Simulation summary

polar orthorhombic (Pca21) ZrO2 with Gd on 6.25% of the cation sites and F on 3.12% of the anion sites, stress-free, one quasi-random Zr30Gd2O62F2 cell, uniform polarization reversal with oxygen crossing the cation planes, through Pbcm; LDA (remark: the same calculation in r2SCAN+rVV10 missed its lab check; real films switch at far lower fields); intrinsic Ec from the steepest slope of the path (forward): 15.2 MV/cm; intrinsic Ec from the steepest slope of the path (backward): 14.7 MV/cm
Mo(110) (clean surface), reaction MoO2Cl2 → MoO2Cl* + Cl* at a full inhibitor layer of hexafluoroacetylacetone (enol) (bound by Hhfac → C5HO2F6* + ½ H2; 2.6 per nm²), less one molecule per cell,, 1.54 nm² supercell, gas pressure 10 Pa; transition-state theory on optB88-vdW//r2SCAN+rVV10 (remark: not checked against measurements; with estimated vibrations); log10 of the first-order rate constant for reaction of the adsorbed species, in s⁻¹, at 400 °C: 11.9
gas-phase reaction Al(Me-amd)Cl2 → Al(CH3NC(CH3)NCH2)Cl2 + H, Me-amd: N,N'-dimethylacetamidinate; r2SCAN-D4//PBE0-D3(BJ) (remark: not checked against measurements); 298 K enthalpy of reaction: 347.0 kJ/mol
gas-phase dissociative electron attachment e⁻ + CoCp(CO)(NH3) → CoCp(CO)⁻ + NH3; B2GP-PLYP-D3(BJ)//ωB97X-D3(BJ) (remark: not checked against measurements; a ground state's spin is unsure; spin-contaminated); thermodynamic energy threshold E_thr at 0 K: -0.51 eV
gaseous Co(CO)(NO)(NCMe), name: (acetonitrile)(carbonyl)(nitrosyl)cobalt; ωB97X-D3(BJ); zero-point energy: 1.688 eV
GaN(0001), with H on three in four of the top Ga atoms, surface Ga atom (bonded to H and 3 N; level with the surface's top heavy atom; one of 9 alike); PBEsol ΔSCF on r2SCAN+rVV10 geometries (remark: its lab check passed, but had no case like this; the slab has an unscreened polarization field; its calibration, in a metal, may not carry over); Ga 2p3/2 ionization potential (IP, relative to vacuum, aligned to one experimental line): 1122.28 eV
atomic F adsorbed on Si(110), with one H on each top Si atom, coverage 0.80 per nm²; r2SCAN+rVV10 (remark: a bond of the surface opens); deformation energy of the surface: 2.18 eV; adsorbate-slab interaction energy, excluding deformation energies: -5.58 eV; dispersion component of the adsorption energy from the nonlocal correlation functional: -0.03 eV; ΔZPE of adsorption: 0.06 eV; highest adsorbate harmonic frequency: 828 cm⁻¹
Ge-substituted Pca2₁ Hf0.25Zr0.75O2, 6.25% of cation sites, stress-free boundary conditions, one quasirandom Zr23Hf7Ge2O64 simulation cell, whole-cell polarization switching that swaps polar and spacer layers; r2SCAN (remark: the same calculation in r2SCAN+rVV10 missed its lab check; another path to the same state is lower; real films switch at far lower fields); intrinsic Ec from the steepest slope of the path (forward): 7.9 MV/cm; intrinsic Ec from the steepest slope of the path (backward): 8.2 MV/cm